Computed values

We ran r²SCAN+rVV10 on the reaction Si-N + H2O → Si-OH + H-N of one molecule with one Si-N bond in hydrogenated amorphous SiCN with 39 atomic percent hydrogen (simulated as Si₃₆N₂₂C₂₈H₅₄) (at one 1.79 Å bond picked for a low product, with the attacked Si bonded to 4 N, and the leaving N to 3 Si at angles of 112° and 127° to the bond, in the product) (remark: the glass is a bond-switching model) and found that its interatomic distance from the attacked Si center to the leaving-group N is 3.27 Å, its distance between the attacked Si and the O of the molecule is 1.65 Å, its interatomic distance between the reacting molecule's O and the migrating H is 3.95 Å and its N(leaving)–H(transferred) distance is 1.01 Å.

When the reaction Si-N + NH3 → Si-NH2 + H-N of one molecule with one Si-N bond in a-Hf₂Si₂O₅N₂ (at one 1.69 Å bond picked as typical, with the attacked Si bonded to 2 O and 2 N, and the leaving N to 3 Si at angles of 120° and 151° to the bond, in the product) is calculated with r²SCAN+rVV10 (remark: a learned potential made the glass; other bonds change too; the attacked bond doesn't fully break), the interatomic distance from the attacked Si center to the leaving-group N is 1.82 Å, the distance between the attacked Si and the N of the molecule is 1.82 Å, the interatomic distance between the reacting molecule's N and the migrating H is 2.72 Å and the N(leaving)–H(transferred) distance is 1.02 Å.

We ran r²SCAN+rVV10 on the reaction Si-N + NH3 → Si-NH2 + H-N of one molecule with one Si-N bond in a-Si₂N₂O (product of attack at the Si of one SiN4 unit, on a typical 1.72 Å bond whose leaving N was shared by 3 Si at 118° and 128° to it) (remark: a learned potential made the glass; other bonds change too; the attacked bond doesn't fully break) and found that its interatomic distance from the attacked Si center to the leaving-group N is 1.96 Å, its distance between the attacked Si and the N of the molecule is 1.80 Å, its interatomic distance between the reacting molecule's N and the migrating H is 3.24 Å and its N(leaving)–H(transferred) distance is 1.03 Å.

When the reaction Si-N + HF → Si-F + H-N of one molecule with one Si-N bond in hydrogenated amorphous SiCN with 21 atomic percent hydrogen (simulated as Si₄₆N₃₂C₂₆H₂₈) (at one 1.81 Å bond picked for a low transition state, with the attacked Si bonded to 2 N and 2 C, and the leaving N to 3 Si at angles of 95° and 130° to the bond, in the product) is calculated with r²SCAN+rVV10 (remark: the glass is a bond-switching model), the interatomic distance from the attacked Si center to the leaving-group N is 2.75 Å, the distance between the attacked Si and the F of the molecule is 1.63 Å, the interatomic distance between the reacting molecule's F and the migrating H is 1.76 Å and the N(leaving)–H(transferred) distance is 1.01 Å.

We ran r²SCAN+rVV10 on the reaction Si-N + NH3 → Si-NH2 + H-N of one molecule with one Si-N bond in amorphous SiN:H network in which H makes up 20% of the atoms (Si₄₄N₆₂H₂₆ cell) (at one 1.79 Å bond picked for a low transition state and for a low product, with the attacked Si bonded to 1 H and 3 N, and the leaving N to 1 H and 2 Si at angles of 109° and 136° to the bond, with the molecule beside it, before it reacts) (remark: the glass is a bond-switching model) and found that its interatomic distance from the attacked Si center to the leaving-group N is 1.79 Å, its distance between the attacked Si and the N of the molecule is 3.26 Å, its interatomic distance between the reacting molecule's N and the migrating H is 1.02 Å and its N(leaving)–H(transferred) distance is 2.30 Å.

When the reaction Si-N + NH3 → Si-NH2 + H-N of one molecule with one Si-N bond in amorphous SiOCN (hydrogen content 11 at.%, cell composition Si₄₀O₄₀N₁₈C₁₀H₁₄) (at one 1.73 Å bond picked as typical, with the attacked Si bonded to 2 O, 1 N and 1 C, and the leaving N to 3 Si at angles of 116° and 118° to the bond, in the product) is calculated with r²SCAN+rVV10 (remark: the glass is a bond-switching model; the attacked bond doesn't fully break), the interatomic distance from the attacked Si center to the leaving-group N is 1.97 Å, the distance between the attacked Si and the N of the molecule is 1.82 Å, the interatomic distance between the reacting molecule's N and the migrating H is 3.53 Å and the N(leaving)–H(transferred) distance is 1.03 Å.

When the reaction Si-N + HF → Si-F + H-N of one molecule with one Si-N bond in a-Si₃N₄ (product side, one reacting bond of 1.66 Å picked for a low-energy TS, attacked Si centre bearing 4 N, departing N bearing 3 Si at 113° and 121° to the reacting bond) is calculated with r²SCAN+rVV10 (remark: a learned potential made the glass; the attacked bond doesn't fully break), the interatomic distance from the attacked Si center to the leaving-group N is 1.77 Å, the distance between the attacked Si and the F of the molecule is 1.62 Å, the interatomic distance between the reacting molecule's F and the migrating H is 2.19 Å and the N(leaving)–H(transferred) distance is 1.04 Å.